Te2Se [#5] | r2SCAN+rVV10+SOC (remark: doubtful: it includes the strain energy of another functional's geometry) | enthalpy of mixing ΔH_mix with respect to pure P3121 tellurium and P3121 selenium: -18.06 meV/atom